We ran DFT-PBEsol on the (010) surface of Sc2FeC2 (C2/m) (thickness t = 9.2 Å) and found that its surface energy is 1.55 J/m2.
We ran WC on the (101) surface of V4SiSb2 (I4/mcm) (thickness t = 10.5 Å) (remark: doubtful: it includes the strain energy of another functional's geometry) and found that its surface energy is 1.78 J/m2.
We ran HSE12s on the (100) surface of YTe2 (P4/nmm) (thickness t = 15.3 Å) (remark: doubtful: it includes the strain energy of another functional's geometry) and found that its surface energy is 0.40 J/m2.
When the (0001) surface of Au2CuZn4 (R-3m) (thickness t = 20.4 Å) is calculated with BLYP (remark: doubtful: it includes the strain energy of another functional's geometry), the surface energy is 0.44 J/m2.
We ran DFT-r2SCAN on the (001) surface of TaCuGe (Pnma) (thickness t = 3.7 Å) and found that its surface energy is 1.93 J/m2.
When the (110) surface of HfTi2C2N (I4mm) (6.6 Å film) is calculated with HSE03+SOC (remark: doubtful: it includes the strain energy of another functional's geometry), the surface energy is 1.51 J/m2.
When the (001) surface of ordered Ta0.8Nb0.2 (I4/m) (thickness t = 8.2 Å) is calculated with DFT-PBEsol, the surface energy is 2.73 J/m2.
When the (10-10) surface of MgLaZn (P-62m) (6.4 Å film) is calculated with DFT-PBEsol, the surface energy is 1.09 J/m2.
When the (101) surface of W2Mo5 (I4/mmm) (thickness t = 9.3 Å) is calculated with DFT-HSE06 (remark: doubtful: it includes the strain energy of another functional's geometry), the surface energy is 3.86 J/m2.
We ran DFT-r2SCAN on the (0001) surface of Nb2V3Mo2 (R-3m) (thickness t = 18.7 Å) and found that its surface energy is 2.96 J/m2.
We ran SG4 on the (001) surface of CsHg2GaSe4 (I222) (4.6 Å film) (remark: doubtful: it includes the strain energy of another functional's geometry) and found that its surface energy is 0.09 J/m2.
When the (100) surface of Y2Au2Pb (P42/mnm) (thickness t = 4.0 Å) is calculated with DFT-HSE06 (remark: doubtful: it includes the strain energy of another functional's geometry), the surface energy is 1.07 J/m2.
We ran MACE-MPA-0 (machine-learned potential) on the (110) surface of HfPd2Au (P4/mmm) (thickness t = 7.3 Å) and found that its surface energy is 1.10 J/m2.
We ran DFT-HSE06 on the (10-10) surface of NiAs-type PdTe (thickness t = 3.6 Å) (remark: doubtful: it includes the strain energy of another functional's geometry) and found that its surface energy is 0.26 J/m2.
We ran DFT-r2SCAN on the (0001) surface of V3Ru2Fe2 (R-3m) (thickness t = 17.7 Å) (remark: doubtful) and found that its surface energy is 2.71 J/m2.
When the (0001) surface of NiCu8Ga6 (R-3) (thickness t = 9.9 Å) is calculated with DFT-r2SCAN, the surface energy is 1.23 J/m2.
We ran r2SCAN+D3(BJ)-ATM+SOC on the (110) surface of Ru3B (Cmcm) (thickness t = 10.6 Å) (remark: doubtful: it includes the strain energy of another functional's geometry) and found that its surface energy is 3.78 J/m2.
We ran DFT-r2SCAN on the (11-20) surface of CsCdBiBr6 (P312) (10.9 Å film) and found that its surface energy is 0.16 J/m2.
We ran DFT (LDA) on the (11-20) surface of YNiCuZn (R3m) (thickness t = 8.3 Å) (remark: doubtful: it includes the strain energy of another functional's geometry) and found that its surface energy is 1.60 J/m2.
When the (100) surface of HgSe (Pmmn) (thickness t = 4.3 Å) is calculated with PET-OMat-S (machine-learned potential), the surface energy is 0.10 J/m2.
When the (11-20) surface of Y3N2 (R-3m) (thickness t = 5.2 Å) is calculated with DFT-PBEsol, the surface energy is 1.61 J/m2.
When the (010) surface of HfGeN2O (Cc) (thickness t = 9.3 Å) is calculated with DFT (LDA) (remark: doubtful: it includes the strain energy of another functional's geometry), the surface energy is 1.59 J/m2.
When the (001) surface of HfTi4C2N3 (C2/m) (thickness t = 4.8 Å) is calculated with DFT-r2SCAN, the surface energy is 2.69 J/m2.
We ran DFT-r2SCAN on the (10-10) surface of CaZnGe (P-62m) (17.9 Å film) and found that its surface energy is 1.10 J/m2.